Calculated properties

Task: estimate the PET-OMat-S (machine-learned potential) result for Sc3AgZn2 (space group P-3m1).
Answer: shear modulus (Hill average) 37.81 GPa, Young's modulus (Hill average) 96.89 GPa, elastic constant C11 134.8 GPa, elastic constant C12 48.51 GPa, elastic constant C13 38.96 GPa and elastic constant C33 142.5 GPa

Task: estimate the MACE-MPA-0 (machine-learned potential) result for VIrCoNi (space group Pmmm).
Answer: shear modulus (Hill average) 153.8 GPa, Young's modulus (Hill average) 386.3 GPa, Poisson's ratio (Hill average) 0.256, longitudinal speed of sound in a polycrystal 6.198 km/s, transverse speed of sound in a polycrystal 3.551 km/s and elastic Debye temperature 509.1 K

Q: What does PET-MAD-S 1.6 (machine-learned potential) give for ZrTi5AlAs2 (space group Amm2)?
A: The shear modulus (Hill average) is 65.54 GPa, the Young's modulus (Hill average) is 168.2 GPa, the Poisson's ratio (Hill average) is 0.283, the longitudinal speed of sound in a polycrystal is 6.301 km/s, the transverse speed of sound in a polycrystal is 3.464 km/s and the elastic Debye temperature is 445.9 K.

Q: What does MACE-MPA-0 (machine-learned potential) give for Cs2NaTa3O9 (space group P-3m1)?
A: The shear modulus (Hill average) is 108.7 GPa, the Young's modulus (Hill average) is 269.8 GPa, the elastic constant C11 is 319.8 GPa, the elastic constant C12 is 99.48 GPa, the elastic constant C13 is 105.8 GPa and the elastic constant C33 is 303.4 GPa.

Task: estimate the PET-MAD-S 1.6 (machine-learned potential) result for Ta6AgAu (space group Pm-3).
Answer: shear modulus (Hill average) 55.67 GPa, Young's modulus (Hill average) 150.7 GPa, elastic constant C11 305.4 GPa, elastic constant C12 104.3 GPa, elastic constant C44 36.64 GPa and Poisson's ratio (Hill average) 0.353

Q: What does PET-OMat-S (machine-learned potential) give for CoPtPdNi5 (space group P4/mmm)?
A: The shear modulus (Hill average) is 83.92 GPa, the Young's modulus (Hill average) is 220.8 GPa, the elastic constant C11 is 280.9 GPa, the elastic constant C12 is 154.9 GPa, the elastic constant C13 is 167.8 GPa and the elastic constant C33 is 250.4 GPa.

Q: What does r²SCAN give for K5CuO2Te (space group P4/mmm)?
A: The shear modulus (Hill average) is 11.54 GPa, the Young's modulus (Hill average) is 30.06 GPa, the elastic constant C11 is 46.64 GPa, the elastic constant C12 is 9.60 GPa and the elastic constant C13 is 16.42 GPa.

Q: What does MACE-MPA-0 (machine-learned potential) give for BaSrAg2P2 (space group P-3m1)?
A: The shear modulus (Hill average) is 31.86 GPa, the Young's modulus (Hill average) is 79.99 GPa, the elastic constant C11 is 113.9 GPa, the elastic constant C12 is 41.22 GPa, the elastic constant C13 is 30.36 GPa and the elastic constant C33 is 73.24 GPa.